Computed values

Compound & Case & Theory & Remark & Result \\
\hline
decomposition of TaCl* to Ta* and Cl* on the (10$\bar{1}$2) surface of TaSi$_{2}$, Si-terminated and precovered with 5.2 Cl per nm² & lateral cell area: 1.53 nm² & rev-vdW-DF2 & the barrier may be too high, as the path starts above the reactants' lowest state; the saddle has no imaginary mode on a rigid slab; the surface itself rearranges; the layer rearranges into a higher form than its reference, and a lower one may exist; the barrier may be too low, as DFT didn't follow the whole path & Ta-Cl distance in the transition state (breaking bond) 4.05 Å; net Bader charge on the adsorbate in the transition state 0.04 e; zero-point correction to the forward barrier -0.01 eV \\
the reaction TaCl5* → TaCl4* + Cl* on Al-terminated Al3Ta(110) precovered with 17.9 Ta per nm² & 1.4 nm² cell & rev-vdW-DF2 & further bonds break past the saddle & Ta-Cl distance in the transition state (breaking bond) 2.84 Å; magnitude of the transition state's imaginary frequency (rigid slab) 77 cm-1; net Bader charge on the adsorbate in the transition state -1.96 e; zero-point correction to the forward barrier -0.01 eV \\